Compound, Space group, Case, Method, Remark, Result, experimental value
rhombohedral Fe2Co2Ni, #160, "(11-20) slab, 4.9 Å film", DFT (r2SCAN), -, surface energy 2.40 J/m², -
ZrTi3C2S2, P3m1, "(11-20) surface, 8.1 Å film", DFT (PBEsol), -, mean nearest-neighbour distance 2.172 Å; vertical distance between the film's topmost and bottommost nuclei 7.083 Å; shortest interatomic distance d_min 2.045 Å, -
orthorhombic Ba2CdAsBi, #36, "(100) slab, 4.7 Å film", hybrid DFT (HSE06), -, calculated minimum vertical band gap 1.263 eV, -
Zn3Al3Ga2, R-3m, -, HISS, doubtful: it relaxed to a cell whose proportions differ from the given one's by over 8%, bulk modulus B 78 GPa, -
trigonal CsCrVCl6, #149, -, PBEsol+DMFT, -, largest lasting magnetic moment of any d shell in the paramagnetic regime 3.006 Bohr magnetons; maximum instantaneous local moment of a d shell 3.125 Bohr magnetons, -
hexagonal Y2Pt3Cu, #194, "tantalum incorporated on the yttrium sublattice, 1 in 12", hybrid DFT (HSE06), -, DOS near EF (about ±0.4 eV) 0.366 states/eV per atom, -
tetragonal U2W, #139, "(100) slab, 8.5 Å film", HSE12s, -, E_vac − EF 3.21 eV, -
LaIn2BiSe4, P2/m, "As substituting for Se (next to 2 Bi, 3 In and 1 La), 1 in 16", DFT (r2SCAN), -, a 7.505 Å; b-axis lattice constant 4.310 Å; c-axis lattice parameter 7.850 Å; mean dopant-site bond length (CN = 6) 3.053 Å; ΔV_atom/V_atom -1.588 %, -
Ru2PtGa3, -, "(010) slab, about 13 Å thick ({110} on the underlying cubic axes), with Fe for the outermost Ru", DFT (PBEsol), -, E_vac − EF 4.55 eV, -
Ag2O3, Fdd2, "Sc substituting for Ag, 1 in 12", DD-PBE0+SOC, -, calculated largest gap near EF 0.959 eV; calculated energy gap between occupied and unoccupied states 0.959 eV, -
cuprite (Cu2O), -, "(311) slab, 5.1 Å film", hybrid DFT (HSE06), -, ionization energy 6.09 eV, Cu2O (Pn-3m): ionisation energy 5.15 eV (photoemission threshold)
PrSF, P4/nmm, "(100) surface, 3.9 Å film", GAM, -, E_vac − EF 5.46 eV, -
orthorhombic ScGeSe3, #36, -, LDA (VWN), -, DOS near EF (about ±0.2 eV) 0.284 states/eV per atom, -
Ca2Pd3AgSb4, C222, "Zn substituting for Pd (5-fold site), 1 in 9", DFT (r2SCAN), -, substitution energy 0.94 eV, -
orthorhombic MgCuVO4, #63, "chlorine incorporated on the oxygen sublattice (4-fold site), 1 in 16", WC, -, net spin magnetisation per cell 1 Bohr magnetons; largest on-site spin moment 0.847 Bohr magnetons, -
monoclinic Ga2Al3P5, #5, "(100) slab, 4.3 Å film", HSE03, -, calculated minimum vertical band gap 1.555 eV, -
Pd2AgZn6, P-62m, "(10-10) surface, 12.8 Å film", hybrid DFT (HSE06), -, calculated E_gap 0.00 eV, -
trigonal ZrNbCGe, #164, -, PET-OMat-S (machine-learned potential), -, GH 109.1 GPa; isotropic Young's modulus in the Voigt–Reuss–Hill (VRH) scheme 269.0 GPa; C11 282.2 GPa; C12 102.8 GPa; C13 105.1 GPa; C33 325.5 GPa, -
monoclinic FrAlPo2, #15, -, PET-MAD-S 1.6 (machine-learned potential), doubtful: it relaxed to a cell whose proportions differ from the given one's by over 8%, bulk modulus B 9 GPa, -
cubic ZrMoZn4, #216, "manganese incorporated on the molybdenum sublattice, 1 in 4", hybrid DFT (HSE06), -, DOS near EF (about ±0.4 eV) 0.321 states/eV per atom; spin polarization near EF -15.46 %; largest on-site spin moment 4.519 Bohr magnetons, -
orthorhombic SnSi4C, #44, -, PET-MAD-S 1.6 (machine-learned potential), -, E_f 0.34 eV per atom, -
SrMg5In2, Immm, "Sn substituting for In, 1 in 6", DFT (r2SCAN), -, substitution energy -0.33 eV, -
monoclinic BaAg12, #12, "neutral silver self-interstitial, 26-atom cell, Ba-rich", DFT (PBEsol), -, formation energy 1.14 eV, -
tetragonal Sc3NbPd12, #123, "neutral palladium antisite on the scandium site (site 1 of 2), 32-atom cell", DFT (PBEsol), -, DOS near EF (about ±0.4 eV) 0.557 states/eV per atom, -
tetragonal PdCu3, #139, "(100) slab, 7.4 Å film", r²SCAN+SOC, -, E_vac − EF 4.67 eV, -
orthorhombic Sr2Au2Sb, #71, -, BLYP, -, calculated E_gap 0.00 eV, -
CrTi2ZrN4, P4/mmm, "neutral Zr vacancy, 32-atom cell", DFT (r2SCAN), -, DOS near EF (about ±0.4 eV) 0.377 states/eV per atom; spin polarization near EF 10.05 %; largest on-site spin moment 2.604 Bohr magnetons, -
MgBrAt, C2/m, -, DFT-LDA, -, calculated minimum vertical band gap 2.569 eV, -
Cd3O2Cl2, P21/c, "(010) surface, 10.1 Å film", r²SCAN+D4, -, CBM depth below vacuum 4.62 eV, -
orthorhombic Ti3Ta2NbRu6, #42, "hafnium incorporated on the titanium sublattice (site 3 of 3), 1 in 6", mBEEF, -, DOS near EF (about ±0.4 eV) 1.069 states/eV per atom, -
PbSnSSe, Cm, "(010) surface, 6.3 Å film", HISS, -, calculated minimum vertical band gap 1.606 eV, -
tetragonal Li3MgAl4, #115, "neutral aluminum antisite on the lithium site (next to 8 Al, 2 Li and 2 Mg), 32-atom cell", DFT (PBEsol), doubtful: it relaxed to a cell whose proportions differ from the given one's by over 8%, DOS near EF (about ±0.4 eV) 0.358 states/eV per atom, -